Simulation summary

Ru3Ir [P63/mmc] was studied in r2SCAN meta-GGA, where its K_0 equals 353 GPa.
tetragonal Al2ZnZr [P4/mmm] (nonmagnetic calculation) was studied in r2SCAN meta-GGA, where its ΔH_f equals -0.52 eV/atom.
Within G₀W₀@r²SCAN, monoclinic Cd3S2Te [Cc] (start: r²SCAN) is found to have a min. E_g^dir (G0W0, r2SCAN start) of 1.91 eV and a G₀W₀/r²SCAN gap difference E_g(direct) − E_g(fundamental) of 0.00 eV.
Ca2ZnO3 [Cmc21] was studied in r2SCAN meta-GGA, where its density ρ equals 3.65 g/cc, its energy above the convex hull of competing phases equals 100 meV/atom and its cohesive energy per atom equals 4.95 eV/atom.
monoclinic O5Y2Zr [P21/c] was studied in HSE06 hybrid DFT, where its computed VBM–CBM gap equals 5.53 eV.
Within r²SCAN+U, the (21-34) surface plane of rhombohedral O6VY3 [R-3] (remark: with the H2O split) is found to have an E_ads(H2O) on a metal or metalloid ion of -1.92 eV and an adsorption energy difference (H2O minus NH3) at a metal or metalloid cation site of -0.64 eV.
The (100) surface plane of rock-salt zirconium mononitride [Fm-3m] was studied in r2SCAN meta-GGA, where its electron work function equals 2.10 eV. Measurements on ZrN (Fm-3m) find a work function of 3.9 eV.
orthorhombic AlIrZr [Amm2] was studied in r2SCAN meta-GGA, where its density ρ equals 10.19 g/cc, its energy above the convex hull of competing phases equals 125 meV/atom, its cohesive energy per atom equals 6.36 eV/atom and its electronic DOS g(E_F) equals 0.62 per eV per atom.
rhombohedral ZnGeF6 (zinc hexafluorogermanate) [R-3] was studied in r2SCAN meta-GGA, where its K_0 equals 36 GPa.
Within r²SCAN+rVV10, monoclinic Li2PdBr4 (lithium tetrabromopalladate(II)) [C2/m] is found to have a rigidity modulus of 13 GPa and a tensile modulus of 32 GPa.
Within r²SCAN+U+rVV10, NiGeTeO6 [P-31c] is found to have a volume of 10.5 Å3/atom.
Within GW (G₀W₀@HSE06), Ag2ZnGeTe4 [I-4] (start: HSE06) is found to have a computed VBM–CBM gap of 1.16 eV.
Within r²SCAN+U, triclinic Ba8Cr7F40In [P1] (remark: the magnetic order is undecided) is found to have a magnetic moment per atom of 0.05 μB per atom.
orthorhombic Hf48Mg15N16Zn [Fmm2] was studied in r2SCAN meta-GGA, where its density ρ equals 10.84 g/cc, its energy above the convex hull of competing phases equals 97 meV/atom, its cohesive energy per atom equals 5.87 eV/atom and its electronic DOS g(E_F) equals 0.54 per eV per atom.
monoclinic CuSi2Ti2 [C2/m] was studied in r2SCAN meta-GGA, where its rigidity modulus equals 87 GPa and its tensile modulus equals 220 GPa.
Within r²SCAN+rVV10, tetragonal PrSiSm [I4/mmm] is found to have a volume of 27.5 Å3/atom.